t-phase HfO₂ (P42/nmc) with 12.5% Er (cation-site basis) and 3.12% compensating O vacancies (O-site basis), fully relaxed, single Hf₂₈Er₄O₆₂ SQS by DFT-LDA (remark: not checked against measurements; the tetragonal cell is distorted, and is tetragonal only on average) -> min(apc, bpc, cpc) 5.050 Å, intermediate edge length of the pseudocubic cell 5.051 Å, longest pseudocubic axis 5.067 Å
IGZO (ZnInGaO₄) in #160, substitutional As on the Zn site, ordered host, 1×10²⁰ defects per cm³ in charge state +3, at 300 K, within the RTA, excluding free-carrier scattering by r2SCAN + T-matrix and Boltzmann transport (remark: this method missed its lab check on dopants that give free carriers; the defect's scattering is probably a little low; the real, disordered material conducts heat much less well) -> phonon frequency at 50% cumulative lattice thermal conductivity 1.3 THz, phonon mean-free-path threshold below which 50% of heat conduction occurs 310 nm
NH₂ adsorbate on the aluminum-terminated (001) face of θ-CuAl₂ by r2SCAN+rVV10//rev-vdW-DF2 (remark: the same calculation in rev-vdW-DF2 missed its lab check) -> ΔEf [NH₃(g)/H₂(g) reference] -1.50 eV
thermal ALD recipe for Ir on Ir(111) (Ir(acac)3 dose, purge, HCOOH dose, purge), doses: 10 Pa for 2 s then 100 Pa for 10 s, with 5 s purges, acac: acetylacetonate by a mean-field microkinetic model on optB88-vdW//rev-vdW-DF2 (worse than guessing on published processes) (remark: this model missed its lab check; the model has no sink for the precursor's carbon, so any that stays limits growth) -> T_low of the atomic layer deposition window, scanned from 50 to 400 °C 325 °C
bare Co(0001), ordered monolayer of the phosphonic acid C4H11O3P (R-PO(OH)2 → RPO3H* + ½ H2, R = butyl), 3.17 molecules per nm², 1 per cell by r2SCAN+rVV10 on rev-vdW-DF2 geometries (remark: not checked against measurements; uncertain by about 0.2 μB) -> coating-induced spin moment change of the ferromagnetic slab 0.5 μB per molecule
amorphous oxide with a metal composition of In:Ga:Zn = 2:3:1, O atom (bonded to 1 In, 1 Ga and 1 Zn; to 1 In, 2 Ga and 1 Zn without the defect; 1.95 Å from the defect) at an O vacancy (charge +2; the missing O was bonded to 2 Ga and 1 Zn; nearest metals Zn at 1.6 Å, Ga at 2.4 Å, Ga at 2.7 Å, Zn at 3.5 Å and Ga at 3.5 Å) by LAK on r2SCAN geometries (remark: such values missed their lab check; a learned potential made the glass) -> electric quadrupole coupling constant C_Q of the O-17 nucleus 4.14 MHz
La/F co-substituted polar orthorhombic HfO₂, La at 3.12% of the cation sublattice and F at 1.56% of the anion sublattice, fully relaxed, one Hf₃₁LaO₆₃F SQS, uniform switching through the tetragonal P4_2/nmc structure by r2SCAN meta-GGA (remark: not checked against measurements; the tetragonal structure is distorted) -> transition-state energy for polarization switching, relative to the initial polar state 84.2 meV per formula unit, reaction energy of polarization switching, E_final − E_initial, without dopant rearrangement 7.8 meV per formula unit, switched charge density along c divided by two (Ps) 50.3 μC/cm2
corundum (aluminum(III) oxide), native O interstitial, charge -2, C2 symmetry, local vibrational mode: the 2nd highest of 2, mostly of atoms other than the defect's O by HSE06 at r2SCAN's lattice (remark: its lab check passed, but had no case like this) -> harmonic mode frequency ω (80-site supercell, Brillouin zone sampled at one point) 946 cm⁻¹
AlN(101̄0)-supported Mn_3 cluster (bare support), no chemical reaction with the support by r2SCAN+rVV10 (remark: this method missed its lab check; the heaped form may be barely stable, or a saddle; the flat form isn't level) -> energy of the heaped or upright form less the flat-lying form 0.17 eV
the gas-phase dissociative electron attachment e⁻ + ZrCp(OH)2 → ZrCp(OH)⁻ + OH by PBE0-D3(BJ)//ωB97X-D3(BJ) (remark: not checked against measurements; a ground state's spin is unsure) -> 0 K thermochemical limit for the reaction 4.92 eV
CaF2 in Fm-3m, In on Ca's site by r2SCAN meta-GGA -> d_min(In–F), q = -3 2.56 Å, In dopant offset from the lattice site at q = -3 0.65 Å
single N atom inserted into amorphous Ta₃₆Si₁₄N₅₀, averaged over the simulated samples, no tunneling contribution by RPBE + harmonic transition-state theory on rescaled r2SCAN geometries and vibrations (remark: not checked against measurements; the glass itself settled at a site, which makes this unsure; a saddle's energy may be too low, if the glass itself settled; mostly host atoms move at a saddle, so the prefactor is poor; a cell of the glass isn't fully settled; exchange with the host's own atoms wasn't searched, and may be easier; for H in metallic glasses such barriers are mostly above the measured ones; a learned potential made the glass; may be off by several orders of magnitude) -> log10 of the diffusion coefficient in m²/s at 25 °C -50.4, log10 of the diffusion coefficient in m²/s at 100 °C -41.6, log10 of the diffusion coefficient in m²/s at 400 °C -25.9
GaAs in F-43m, Sn on As's site at the coherent twin boundary on (111), a rotation twin, charge -1 by r2SCAN (VASP) (remark: not checked against measurements; uncertain by about 0.005 eV from the potential step across the fault) -> dopant segregation energy at the site closest to the fault plane, taken from the side of the polar fault with the lower dopant energy, negative values meaning segregation is favored -0.013 eV
an extra Fe atom in amorphous SiO2, charge -1, mean over cells' lowest sites by r2SCAN meta-GGA (remark: this method missed its lab check; a learned potential made the glass) -> first-neighbour distance of the Fe atom 1.87 Å
fifth transition state in the aqueous oxidation of the Ge-Si bond of Ge(OH)2F-SiH3 (a cluster model of SiGe) by HO2⁻, 3 further explicit waters, etchant at 1 mol/L, multistep oxidation; at this point: Si-O breaks and H transfer by B3LYP-D4/C-PCM -> d(Ge–Si) for the bond to the leaving group 4.517 Å, modulus of the imaginary frequency ωi 579 cm⁻¹
gaseous GeI2, name: diiodogermylene by PBE0-D3(BJ)//ωB97X-D3(BJ) (remark: not checked against measurements; probably a little low, as the bonds to iodine come out too short) -> electron affinity at the fixed neutral geometry 1.63 eV, anion vertical electron detachment energy (VEDE) 1.95 eV
amorphous oxide with a metal composition of In:Ga:Zn = 1:3:6, O atom (neighbours Ga at 1.86 Å (which has 4 O), Zn at 2.03 Å (4 O), Zn at 2.06 Å (4 O), Zn at 2.12 Å (4 O); 2.32 Å from the defect) at interstitial H (charge 0; as H on metal; nearest metals Zn at 1.8 Å, Zn at 1.8 Å, Zn at 2.1 Å, Zn at 2.4 Å and Ga at 3.0 Å) by r2SCAN meta-GGA (remark: a learned potential made the glass; the structure isn't a minimum in HSE06; this form is never the stable one in HSE06) -> s-projected atomic spin population (PAW sphere) 0.004 electrons, p-orbital spin population in the atom's PAW sphere 0.081 electrons
HfO₂ (Pca2₁), (011)-oriented film under -3% epitaxial (biaxial) strain, coherent polarization switching through the tetragonal phase by DFT-LDA (remark: the same calculation in r2SCAN+rVV10 missed its lab check; real films switch at far lower fields) -> intrinsic Ec from the steepest slope of the path (forward) 16.8 MV/cm, homogeneous-switching coercive field from the path's steepest slope, backward 16.8 MV/cm
(0001) LaF₃, ligand transfer F* + SiCl2(CH3)2 → Cl* + SiFCl(CH3)2, which hands Cl to a top La atom (originally bonded to 9 F), cell area 1.33 nm² by RPBE//r2SCAN+rVV10 (remark: not checked against measurements; other bonds change too) -> reaction energy at infinite separation of both reactants and products -0.30 eV, reaction energy to the adsorbed products, referenced to the separated reactants, excluding desorption -0.14 eV, E_des(product) -0.16 eV
amorphous oxide with a metal composition of In:Ga:Zn = 1:1:4, Zn atom (bonded to 4 O; 2.79 Å from the defect) at interstitial H (charge -1; as H on metal; nearest metals Zn at 1.6 Å, Zn at 1.9 Å, Zn at 2.6 Å, Zn at 2.8 Å and Zn at 2.9 Å) by r2SCAN meta-GGA (remark: not checked against measurements; a learned potential made the glass; usually not the lowest form at this charge; includes a lasting rearrangement of the glass; without the cell's charged background, about 0.2 eV higher per unit of positive charge; with the core hole its sign may differ) -> initial-state ΔBE(Zn 1s) vs. the Zn mean in the defect-free film 0.17 eV, initial-state contribution to the Zn 1s binding energy shift, referenced to the same atom with no defect present -0.01 eV
amorphous Ga-Zn oxide (Ga:Zn = 2:1), Zn atom (neighbours O at 1.92, 1.95, 2.07 and 2.09 Å; nearest metal Ga at 2.83 Å), defect-free, quenched sample 1 by r2SCAN meta-GGA (remark: not checked against measurements; a learned potential made the glass) -> initial-state ΔBE(Zn 1s) vs. the Zn mean in the defect-free film 0.14 eV
CH₂CH₂CH₂C on Ru(0001) by RPBE//rev-vdW-DF2 (remark: the same calculation in rev-vdW-DF2 missed its lab check) -> ΔEf [CH₄(g)/H₂(g) reference] 3.82 eV
gaseous Si(NH2)2⁺, doublet, cation of: diamidosilicon by ωB97X-D3(BJ) -> E_ZPE 1.427 eV, harmonic wavenumber of the lowest-frequency vibration 154 cm⁻¹, largest harmonic wavenumber 3654 cm⁻¹
single-layer SnSe with the SnS-type structure, zigzag strain: -2%, armchair axis: fixed, ions relaxed, initial structure: polar by r2SCAN meta-GGA (remark: not checked against measurements) -> VBM relative to the vacuum level above -4.619 eV, CBM vs. vacuum (top surface) -3.318 eV
c-elemental silicon, Ge interstitial defect, ground-state configuration in each charge state by HSE06 hybrid DFT -> ε(+2/0) − E_VBM at ΔV/V = -1.5% (hydrostatic) 0.595 eV, ε(+2/0) − E_VBM at ΔV/V = +1.5% (hydrostatic) 0.606 eV, thermodynamic transition level +2/0 above the valence band edge for -2% biaxial strain on (001), in the most stable defect orientation 0.473 eV, thermodynamic transition level +2/0 above the valence band edge for +2% biaxial strain on (001), in the most stable defect orientation 0.405 eV, defect level E(+2/0) − Ev in the most stable orientation, uniaxially stressed along [110] to -1% strain 0.502 eV, defect level E(+2/0) − Ev in the most stable orientation, uniaxially stressed along [110] to +1% strain 0.527 eV
B-substituted wurtzite AlN (16.7% cation-site substitution), (0001) film, in-plane biaxial strain 0%, a single quasi-random Al₄₀B₈N₄₈ configuration by DFT (PBEsol) (remark: not checked against measurements) -> stiffened longitudinal acoustic velocity along c 11.00 km/s
aqueous [Sn(C2H4NO2)(OH)3(H2O)], octahedral, singlet, ligand bound by 1 amine N and 1 carboxyl O; ligand, in any protonation state: glycinate by ωB97M-V/SMD//B3LYP-D4 with 12 explicit outer waters -> combined IAO charge of all outer-sphere H2O molecules -0.06 e
an antiparallel bilayer of PtS2 with its upper layer shifted 5/12 of the cell's long diagonal from AbC CbA stacking, sites lettered from the bottom, anions in capitals, AbC AcB is at 1/3 by r2SCAN+rVV10 (remark: not checked against measurements) -> energy difference relative to the AbC AcB stacking configuration 12.91 meV per unit cell, perpendicular distance between facing atomic planes of neighbouring layers 2.997 Å, ΔV (top vacuum − bottom vacuum) 61.6 mV
a free-standing (001) film of 6 cation layers cut from polar orthorhombic (Pca21) Hf0.5Zr0.5O2, polar axis c, Hf and Zr in alternate planes, at +3% biaxial strain, with 1 × (OH⁻ added on the positive face and H⁺ added on the negative face) per 28 Å² cell by one-shot HSE06 on r2SCAN+rVV10 orbitals and geometries (remark: not checked against measurements) -> energy of the equally strained parent crystal relative to the unstrained bulk monoclinic (P21/c) phase 145.8 meV per cation
tungsten silicide (WSi₂) in #139, substitutional Ti on the W site, chemical-potential range limited by precipitation of the pure elements or by vacancies forming spontaneously, without other compounds as competing phases by PBEsol on r2SCAN geometries (remark: not checked against measurements; may not be converged with the cell's size) -> Ti impurity formation energy in the W-rich limit, referenced to bulk Ti -0.42 eV, Ti impurity formation energy in the Si-rich limit, referenced to bulk Ti -1.76 eV
α-quartz SiO2 in P3221, vacancy of Si next to interstitial H, charge -2, spin 1/2, about C1 symmetry by PBEsol on HSE06 geometries -> total net spin on hydrogen atoms 0.00 electrons, total net spin on oxygen atoms 1.00 electrons, total net spin on silicon atoms 0.00 electrons
amorphous Si₃N₄ (NH₂: 4.3 nm⁻², NH: 4.3 nm⁻²), surface Si atom (bonded to 4 N; 3.6 Å below the adsorbate-free surface's top heavy atom) beside intact adsorbed Sn(NMe2)4, areal coverage of 0.86 per square nanometer by PBEsol ΔSCF on r2SCAN+rVV10 geometries (remark: its lab check passed, but had no case like this; one small patch, and a learned potential made the glass; the surface is metastable, as it has a lower form; partly dissociated, with a bond stretched by over 18%; a bond of the surface opens) -> binding energy Eb of the silicon 2p3/2 level with respect to the vacuum level of the surface without adsorbates (calibrated to one measured line) 105.12 eV, silicon 2p3/2 core-electron binding energy shift (ΔCEBE) from the same level in the substrate 0.01 eV